MgZnSi2P4 in I-4, at 600 K
functional: r2SCAN
frequency below which heat is carried in 100 nm grains (50%): 77 cm-1
frequency below which heat is carried in 100 nm grains (90%): 207 cm-1

SrTm2O4 in Pnma, at 300 K
functional: r2SCAN
frequency below which heat is carried in 100 nm grains (50%): 86 cm-1
frequency below which heat is carried in 100 nm grains (90%): 163 cm-1

BiScO3 in R-3, at 300 K
functional: r2SCAN
frequency below which heat is carried in 100 nm grains (50%): 63 cm-1
frequency below which heat is carried in 100 nm grains (90%): 325 cm-1

Cs2Ag2HfS4 in C222, at 300 K
functional: r²SCAN+rVV10
frequency below which heat is carried in 100 nm grains (50%): 37 cm-1
frequency below which heat is carried in 100 nm grains (90%): 94 cm-1

AgCd2GaO4 in I-42m, at 300 K
functional: r2SCAN
frequency below which heat is carried in 100 nm grains (50%): 70 cm-1
frequency below which heat is carried in 100 nm grains (90%): 264 cm-1

Te in R-3, at 300 K
functional: r²SCAN+rVV10
frequency below which heat is carried in 100 nm grains (50%): 35 cm-1
frequency below which heat is carried in 100 nm grains (90%): 85 cm-1

Ge3TeSe2 in P3m1, at 300 K
functional: r²SCAN+rVV10
frequency below which heat is carried in 100 nm grains (50%): 61 cm-1
frequency below which heat is carried in 100 nm grains (90%): 131 cm-1

half-Heusler LiAlGe, at 600 K
functional: r2SCAN
frequency below which heat is carried in 100 nm grains (50%): 102 cm-1
frequency below which heat is carried in 100 nm grains (90%): 252 cm-1

La2AlCrO6 in C2/m, at 300 K
functional: r²SCAN+U
frequency below which heat is carried in 100 nm grains (50%): 108 cm-1
frequency below which heat is carried in 100 nm grains (90%): 401 cm-1

RbSmS2 in R-3m, at 600 K
functional: r²SCAN+rVV10
frequency below which heat is carried in 100 nm grains (50%): 59 cm-1
frequency below which heat is carried in 100 nm grains (90%): 115 cm-1

AuGaS2 in R-3m, at 600 K
functional: r2SCAN
frequency below which heat is carried in 100 nm grains (50%): 68 cm-1
frequency below which heat is carried in 100 nm grains (90%): 199 cm-1

Ba3Co2RuO9 in Cm, at 300 K
functional: r²SCAN+U
frequency below which heat is carried in 100 nm grains (50%): 75 cm-1
frequency below which heat is carried in 100 nm grains (90%): 262 cm-1

Ni5O8 in R-3m, at 600 K
functional: r²SCAN+U
frequency below which heat is carried in 100 nm grains (50%): 130 cm-1
frequency below which heat is carried in 100 nm grains (90%): 361 cm-1

K3CeY2Se6 in C2/m, at 300 K
functional: r²SCAN+rVV10
frequency below which heat is carried in 100 nm grains (50%): 71 cm-1
frequency below which heat is carried in 100 nm grains (90%): 136 cm-1

BaNd2PtO5 in P4/mbm, at 300 K
functional: r2SCAN
frequency below which heat is carried in 100 nm grains (50%): 81 cm-1
frequency below which heat is carried in 100 nm grains (90%): 346 cm-1

Na4PbO4 in P-1, at 300 K
functional: r2SCAN
frequency below which heat is carried in 100 nm grains (50%): 49 cm-1
frequency below which heat is carried in 100 nm grains (90%): 179 cm-1

AgCd2InS4 in I-42m, at 300 K
functional: r²SCAN+rVV10
frequency below which heat is carried in 100 nm grains (50%): 41 cm-1
frequency below which heat is carried in 100 nm grains (90%): 104 cm-1

FrAs4O6Cl in P6/mmm, at 300 K
functional: r²SCAN+rVV10
frequency below which heat is carried in 100 nm grains (50%): 143 cm-1
frequency below which heat is carried in 100 nm grains (90%): 238 cm-1

Cu2HfTeSeS in C2/m, at 300 K
functional: r2SCAN
frequency below which heat is carried in 100 nm grains (50%): 39 cm-1
frequency below which heat is carried in 100 nm grains (90%): 91 cm-1

LiCo(SO4)F in P-1, at 300 K
functional: r²SCAN+U
frequency below which heat is carried in 100 nm grains (50%): 71 cm-1
frequency below which heat is carried in 100 nm grains (90%): 203 cm-1

NaLiS in P4/nmm, at 600 K
functional: r2SCAN
frequency below which heat is carried in 100 nm grains (50%): 106 cm-1
frequency below which heat is carried in 100 nm grains (90%): 353 cm-1

Mn(SeO4)2 in C2/m, at 300 K
functional: r²SCAN+rVV10
frequency below which heat is carried in 100 nm grains (50%): 84 cm-1
frequency below which heat is carried in 100 nm grains (90%): 457 cm-1

AgMg(CO3)2 in P-1, at 300 K
functional: r2SCAN
frequency below which heat is carried in 100 nm grains (50%): 97 cm-1
frequency below which heat is carried in 100 nm grains (90%): 237 cm-1

Sr2SbH in P4/nmm, at 600 K
functional: r²SCAN+rVV10
frequency below which heat is carried in 100 nm grains (50%): 69 cm-1
frequency below which heat is carried in 100 nm grains (90%): 128 cm-1

BaPt(BO3)2 in R-3, at 300 K
functional: r2SCAN
frequency below which heat is carried in 100 nm grains (50%): 71 cm-1
frequency below which heat is carried in 100 nm grains (90%): 172 cm-1

MgScRhO4 in Imma, at 600 K
functional: r2SCAN
frequency below which heat is carried in 100 nm grains (50%): 105 cm-1
frequency below which heat is carried in 100 nm grains (90%): 229 cm-1

Mo2C in P-31m, at 300 K
functional: r2SCAN
frequency below which heat is carried in 100 nm grains (50%): 113 cm-1
frequency below which heat is carried in 100 nm grains (90%): 230 cm-1

MoO3 in P63/m, at 300 K
functional: r2SCAN
frequency below which heat is carried in 100 nm grains (50%): 82 cm-1
frequency below which heat is carried in 100 nm grains (90%): 555 cm-1

LaMo3(BO3)4 in R32, at 300 K
functional: r²SCAN+U
frequency below which heat is carried in 100 nm grains (50%): 89 cm-1
frequency below which heat is carried in 100 nm grains (90%): 204 cm-1

NiAs-type BaO in P63/mmc, at 300 K
functional: r2SCAN
frequency below which heat is carried in 100 nm grains (50%): 81 cm-1
frequency below which heat is carried in 100 nm grains (90%): 256 cm-1

CuNi2TeO6 in P1, at 300 K
functional: r²SCAN+U
frequency below which heat is carried in 100 nm grains (50%): 88 cm-1
frequency below which heat is carried in 100 nm grains (90%): 182 cm-1

Au2Ga2Se3S in C2, at 300 K
functional: r2SCAN
frequency below which heat is carried in 100 nm grains (50%): 26 cm-1
frequency below which heat is carried in 100 nm grains (90%): 114 cm-1